DFT results

Q: What does one-shot HSE06 on r2SCAN+rVV10 orbitals and geometries give for an unsupported (010) thin film of polar orthorhombic HfO₂ (space group Pmn21) with a thickness of 6 metal-atom layers (indexed on a 3.4 × 5.1 × 3.8 Å cell, with 1 H2O taken up on each face per 26 Å² cell) (remark: not checked against measurements)?
A: The energy relative to the bulk monoclinic (P21/c) phase and free H2O at 0 K is 244.3 meV per cation and the energy of the crystal that it was cut from relative to the bulk monoclinic (P21/c) phase is 136.2 meV per cation.